Within r2SCAN, Zr6TcSn2 in P-62m is found to have a total magnetic moment per atom of 0.00 μ_B/atom.
ordered K$_{0.5}$Na$_{0.5}$MoO$_3$ in Fm-3m was studied in PBE, where its total magnetic moment per atom equals 0.00 μ_B/atom.